According to PET-OMAD-S (machine-learned potential), In2Ga3P5 in R3m has a formation energy from the elements of -0.29 eV atom⁻¹.

At the r²SCAN+D4 level, In5Ga2Sb7 in R3m shows a formation energy from the elements of -0.20 eV atom⁻¹.

According to SevenNet-0 (machine-learned potential), LaY4Si2O12 in C2/m has a formation energy from the elements of -3.21 eV atom⁻¹.

At the rMS-RPBEl level, CuTlSe2 in P-4m2 shows a formation energy from the elements of -0.14 eV atom⁻¹. In experiments on CuTlSe2 (I-42d), the formation enthalpy is -0.252 eV/atom (298 K, EMF).

According to vdW-DF2, PtCoZnGa in F-43m (remark: not the ground state; doubtful: it includes the strain energy of another functional's geometry) has a formation energy from the elements of -0.15 eV atom⁻¹.

At the r²SCAN+D3(BJ) level, TaMo3S4Se2Te2 in P3m1 shows a formation energy from the elements of -0.81 eV atom⁻¹.

According to DFT-r2SCAN, HfZr2C3 in P3m1 has a formation energy from the elements of -0.47 eV atom⁻¹.

At the DFT-r2SCAN level, Cs2CdTe2 in Ibam shows a formation energy from the elements of -1.11 eV atom⁻¹.

At the DFT-HSE06 level, Co2Al2SiGe in Imma shows a formation energy from the elements of -0.32 eV atom⁻¹.

According to PET-OMat-S (machine-learned potential), GeSn10C in P3m1 has a formation energy from the elements of 0.31 eV atom⁻¹.

At the DFT (LDA) level, Hf2InN2 in P2/m shows a formation energy from the elements of -1.54 eV atom⁻¹.

At the r²SCAN+rVV10 level, W3VSe4Te4 in Pmm2 shows a formation energy from the elements of -0.39 eV atom⁻¹.

According to MS2, HfPtCu2 in P4/mmm (remark: doubtful: it includes the strain energy of another functional's geometry) has a formation energy from the elements of -0.31 eV atom⁻¹.

According to DFT-PBEsol, Na2AgAuF4 in Pm has a formation energy from the elements of -1.64 eV atom⁻¹.

According to r²SCAN+SOC, AgHg2TlSe2S2 in Cm has a formation energy from the elements of -0.23 eV atom⁻¹.

According to DFT-r2SCAN, HfTa2CN2 in Immm has a formation energy from the elements of -1.20 eV atom⁻¹.

According to r²SCAN+SOC, Au5In in R32 has a formation energy from the elements of -0.09 eV atom⁻¹.

According to DFT (LDA), CdIn2GeSb4 in I-42m has a formation energy from the elements of -0.02 eV atom⁻¹.

According to r²SCAN+rVV10, TiPS in Immm has a formation energy from the elements of -1.27 eV atom⁻¹.

At the DFT-HSE06 level, Zr3AgZn2 in P4mm (remark: doubtful: it includes the strain energy of another functional's geometry) shows a formation energy from the elements of -0.16 eV atom⁻¹.

At the MACE-MPA-0 (machine-learned potential) level, In4AsSb3 in R3m shows a formation energy from the elements of -0.14 eV atom⁻¹.

At the DFT-PBEsol level, Mn2InP2 in Cmmm (remark: not the ground state) shows a formation energy from the elements of -0.10 eV atom⁻¹.

According to PET-OMAD-S (machine-learned potential), Pb2ZnSnS4 in Pmm2 has a formation energy from the elements of -0.48 eV atom⁻¹.

At the RPA@r²SCAN level, VMoN2 in Pnnm (remark: doubtful: it includes the strain energy of another functional's geometry) shows a formation energy from the elements of -0.73 eV atom⁻¹.